| formula | symmetry | theory | result |
|---|---|---|---|
| SnMgSb2 | I-42d | r²SCAN+rVV10 | average Mg Bader charge 1.54 e; average Sn Bader charge 0.41 e; average Sb Bader charge -0.97 e |
| RuMo3V6 | P2_1/m | r²SCAN | average V Bader charge 0.60 e; average Mo Bader charge -0.72 e; average Ru Bader charge -1.46 e |